Computed values

Within rev-vdW-DF2, cyclo[CCCHCHCHCH] adsorbed on Si/Ti-terminated Ti5Si3(0001) (remark: the program warned about an electronic state) is found to have a minimum bond length from adsorbed-species carbon to surface titanium of 2.14 Å, a minimum bond length from adsorbed-species carbon to surface silicon of 1.98 Å and a longest C-C bond length in the adsorbate of 1.44 Å.

CF2 adsorbed on fluorinated anatase TiO2(001), with 4.7 terminal F per nm² (coverage 0.78 per nm², intact) was studied in r²SCAN+rVV10 (remark: distant slab atoms move, so it may depend on the cell's size; the real surface's reconstruction is left out; at best metastable, as a reacted form is lower in r2SCAN+rVV10), where its min. d(C–Ti), adsorbate C to surface Ti equals 2.07 Å, its min. d(C–O), adsorbate C to surface O equals 1.38 Å and its largest change in carbon-fluorine bond length on adsorption equals 0.045 Å.